Calculated properties

Formula & Symmetry & Case & experiment & Method & Remark & Result \\
\hline
rhombohedral Ba1 Bi1 Hf1 Sb1 & R3m & - & - & PET-MAD-S 1.6 (machine-learned potential) & - & volume per atom 33.3 A^3/atom \\
orthorhombic As1 Ga1 In1 Sb1 & Pmm2 & - & - & PET-MAD-S 1.6 (machine-learned potential) & - & volume per atom 28.6 A^3/atom \\
Sc2InN3 & Immm & - & - & AM05 & doubtful: it includes the strain energy of another functional's geometry & E$_{form}$ -1.18 eV atom⁻¹ \\
orthorhombic Co1 F6 Ni1 Rb1 & Imma & - & - & PBE+U & - & E$_{form}$ -2.50 eV atom⁻¹ \\
cubic K1 Pb2 & Fd$\bar{3}$m & - & - & GGA-PBEsol & - & E$_{form}$ -0.19 eV atom⁻¹ \\
trigonal ordered Ge$_{0.125}$Si$_{0.875}$C & P3m1 & +0.75% [0001] uniaxial strain & - & HSE06@PBE & - & calculated energy gap 2.87 eV \\
cubic perovskite BaMoO$_3$ & Pm$\bar{3}$m & under biaxial strain of +2% in the (110) plane & - & AM05 & doubtful: the k-mesh, or the interpolation on it, may be too coarse & DOS near E$_F$ (about ±0.2 eV) 0.387 states/eV per atom \\
LiMgH2 & P4/mmm & at 10 GPa & - & PET-OMAD-S (machine-learned potential) & - & volume per atom 9.5 A^3/atom \\
WC-type hafnium monosulfide & P$\bar{6}$m2 & - & - & PET-MAD-S 1.6 (machine-learned potential) & - & E$_{form}$ -1.71 eV atom⁻¹ \\
rhombohedral Li2 Nb1 O6 Ta1 & R$\bar{3}$ & -1% [1$\bar{1}$00] uniaxial strain & - & SevenNet-0 (machine-learned potential) & - & strain energy 0.624 meV/atom; axial stress under uniaxial loading (tensile positive) -1.819 GPa \\
SnSiO4 & P21/c & +2% uniaxial strain along [100], other dimensions held & - & PET-OMAD-S (machine-learned potential) & - & strain energy 4.247 meV/atom; axial stress under uniaxial loading (tensile positive) 6.813 GPa \\
sphalerite zinc telluride & - & at 1 GPa & ZnTe (F-43m) at ambient pressure: band gap 2.26 eV (298 K) & GW (G0W0@PBE) & - & calculated energy gap 1.87 eV \\
monoclinic O6 Si2 Ti1 & C2 & cell parameters taken from Si$_2$GeO$_6$ & - & WC & doubtful & electron effective mass m* 4.46 m₀ \\
trigonal Mo1 S2 Se2 W1 & P$\bar{3}$m1 & - & - & PBE+D3(BJ) & - & volume per atom 18.5 A^3/atom \\
cubic Ga4 N1 & P$\bar{4}$3m & - & - & rev-vdW-DF2 & - & a-axis length 4.381 Å; mass per unit volume 5.786 g/cm³; mean nearest-neighbor separation 2.032 Å \\
CdI2-type magnesium iodide & - & - & - & PBE+D3(BJ) & - & electron effective mass m* 0.47 m₀ \\
NbSi2CGe2 & P3m1 & - & - & GGA-PBE & - & DOS near E$_F$ (about ±0.2 eV) 0.394 states/eV per atom \\
monoclinic Ga1 K3 Se3 & P2$_1$/c & under biaxial strain of -3% in the (010) plane & - & GGA-PBE & - & a-axis length 7.947 Å; unit-cell parameter b 13.99 Å; unit-cell parameter c 10.24 Å; mass per unit volume 3.128 g/cm³; mean nearest-neighbor separation 2.774 Å; minimum first-shell distance around K 3.210 Å \\
cubic F4 In1 Ti1 & P$\bar{4}$3m & - & - & LDA & - & volume per atom 20.5 A^3/atom \\
hcp Al & P63/mmc & started as hcp & Al (Fm-3m): longitudinal speed of sound 6300 m/s (typical value); Al (fcc, Fm-3m): Poisson's ratio 0.33 & r²SCAN & - & stiffness matrix element C13 61.23 GPa; stiffness matrix element C33 141.4 GPa; stiffness matrix element C44 20.37 GPa; relative total energy (P63/mmc phase taken as zero) 20.86 meV/atom; ν$_H$ 0.348; longitudinal acoustic velocity (polycrystalline average) 6.788 km/s \\
cubic C1 Ga4 & P$\bar{4}$3m & at 2 GPa & - & LDA & - & volume per atom 14.7 A^3/atom \\
Bi1 S4 Sb1 Sn1 & - & 2D sheet & - & HSE06@PBE & doubtful & EA 5.07 eV \\
cubic Ru2 Ta1 Ti1 & Fm$\bar{3}$m & at 12 GPa & - & LDA+SOC & - & Fermi velocity averaged over the Fermi surface 3.459 10⁵ m/s \\
trigonal Mo3 N6 W1 Zr2 & P3m1 & under biaxial strain of +2% in the (11$\bar{2}$0) plane & - & PET-OMat-S (machine-learned potential) & - & strain energy 16.90 meV/atom; mean in-plane stress (negative in compression) 12.27 GPa \\
hexagonal distrontium germanide & P6$_3$/mmc & - & - & GGA-PBEsol & - & calculated energy gap 0.00 eV \\
rhombohedral ordered CaSe$_{0.5}$Te$_{0.5}$ & R$\bar{3}$m & under biaxial strain of -1% in the (10$\bar{1}$0) plane & - & HSE06@PBE & - & calculated minimum vertical band gap 3.361 eV \\
orthorhombic Ge3 Si2 Sn1 & Imm2 & -1% [010] uniaxial strain & - & SevenNet-l3i5 (machine-learned potential) & without LO-TO splitting & highest phonon wavenumber at q = 0 (without LO–TO splitting) 347 1/cm \\
TiTa2NbO8 & Immm & at 2 GPa & - & r²SCAN & - & maximum distance from O to its first-shell neighbors 2.056 Å; volumetric strain -0.798 % \\
trigonal Ge1 O8 Si2 Ti1 & P3m1 & at 15 GPa & - & rSCAN & - & calculated energy gap 5.16 eV \\
tetragonal Cu2 Ir1 Ni2 & I4/mmm & - & - & GGA-PBE & - & DOS near E$_F$ (about ±0.2 eV) 1.396 states/eV per atom; DOS spin polarization near E$_F$ -47.82 %; largest local magnetic moment (spin contribution) 0.505 μB \\
hexagonal Bi2 Co1 Hf6 & P$\bar{6}$2m & - & - & LDA (VWN) & - & DOS near E$_F$ (about ±0.2 eV) 0.669 states/eV per atom \\
monoclinic Mn1 O7 Sb2 Zn1 & C2 & +0.8% [010] uniaxial strain & - & SevenNet-0 (machine-learned potential) & - & volume per atom 15.0 A^3/atom \\